Computed values

| Formula | Symmetry | System | Theory | Remark | Mean electron effective mass [m_e] |
|---|---|---|---|---|---|
| Sr2HfTiO6 | P4/mmm | -1% uniaxial strain along [100] | GLLB-SC | - | 0.91 |
| Ga₂BP₃ | P3m1, #156 | - | PBEsol | - | 0.38 |
| rock-salt MgS | Fm-3m | - | PBEsol | - | 0.34 |
| zinc aluminate spinel | Fd3̄m, #227 | +1.2% equibiaxial strain in (001) | LDA | - | 0.35 |
| MgZn₂O₃ | C2/m, #12 | - | PBEsol | - | 0.23 |
| HfZrTi2Se8 | Pm | - | PBEsol+U | - | 0.44 |
| NaLaHf₂O₆ | I4̄2m, #121 | - | r2SCAN | doubtful | 1.26 |
| scandium orthoaluminate | C2/c, #15 | - | r2SCAN | - | 2.59 |